rhombohedral F₆PTl [R-3m, no. 166], biaxially strained by +1.6% in the (0001) plane by r²SCAN => energy relative to the unstrained cell 0.999 meV/atom, mean in-plane stress, positive in tension 0.635 GPa
Sr2SnO2SeS [Cm], +1% biaxial strain in the (100) plane, other dimensions held by PET-OMAD-S (machine-learned potential) => energy relative to the unstrained cell 1.684 meV/atom, mean in-plane stress, positive in tension 1.298 GPa
orthorhombic B₂CdO₄ [Cccm, no. 66], ε = +1.6% along [100], all other strain components zero by r²SCAN => energy relative to the unstrained cell 3.587 meV/atom, uniaxial stress, positive in tension 7.623 GPa
trigonal GaInSeTe [P3m1, no. 156], biaxially strained by -1.5% in the (0001) plane by r2SCAN+D4+SOC => energy relative to the unstrained cell 3.748 meV/atom, mean in-plane stress, positive in tension -1.360 GPa
tetragonal Al₂GaN₃ [I-4m2, no. 119], ε_[001] = -3%, uniaxial by r²SCAN => energy relative to the unstrained cell 5.436 meV/atom, uniaxial stress, positive in tension -4.998 GPa
cubic Ba₂O₆SeZn [Fm-3m, no. 225], biaxially strained by +2.4% in the (001) plane by r2SCAN+D3(BJ) => energy relative to the unstrained cell 4.217 meV/atom, mean in-plane stress, positive in tension 2.130 GPa
rhombohedral CMgN₂ [R-3m, no. 166], biaxially strained by +0.75% in the (0001) plane by LDA => energy relative to the unstrained cell 0.406 meV/atom, mean in-plane stress, positive in tension 1.383 GPa
hexagonal Ga₂Sb [P6₃/mmc, no. 194], ε_[0001] = +2.4%, uniaxial by r²SCAN (remark: doubtful) => energy relative to the unstrained cell 2.450 meV/atom
L21 Co₂GaMn, biaxially strained by +1% in the (111) plane by HSE (remark: doubtful) => energy relative to the unstrained cell 2.129 meV/atom, mean in-plane stress, positive in tension 2.671 GPa
triclinic AsCa₄P₁₁ [P1, no. 1], biaxially strained by -2% in the (100) plane by MACE-MPA-0 (machine-learned potential) => energy relative to the unstrained cell 3.612 meV/atom, mean in-plane stress, positive in tension -1.313 GPa
monoclinic GaInSe₂Te [Cm, no. 8], biaxially strained by -2.25% in the (001) plane by optPBE-vdW => energy relative to the unstrained cell 9.047 meV/atom, mean in-plane stress, positive in tension -2.191 GPa
tetragonal MgO₂Zn [I4₁/amd, no. 141], biaxially strained by -0.75% in the (001) plane by rigid-ion Morse (force field) => energy relative to the unstrained cell 1.136 meV/atom, mean in-plane stress, positive in tension -2.666 GPa
rhombohedral CaMgTe₂ [R-3m, no. 166], (0001) plane strained biaxially by -3.6%, remaining dimensions unchanged by MACE-MPA-0 (machine-learned potential) => energy relative to the unstrained cell 25.82 meV/atom, mean in-plane stress, positive in tension -4.228 GPa
Sc2SbAsO6 [R3m], -0.8% biaxial strain in the (10-10) plane by GGA-PBEsol => energy relative to the unstrained cell 0.726 meV/atom, mean in-plane stress, positive in tension -1.009 GPa
rhombohedral Cd₃STe₃Zn [R3m, no. 160], biaxially strained by +3% in the (11-20) plane by PET-OMat-S+D3(BJ) (machine-learned potential) => energy relative to the unstrained cell 12.74 meV/atom, mean in-plane stress, positive in tension 2.189 GPa
Rb2CdF2I2 [I4/mmm], -0.5% biaxial strain in the (001) plane by GGA-PBEsol => energy relative to the unstrained cell 0.286 meV/atom, mean in-plane stress, positive in tension -0.331 GPa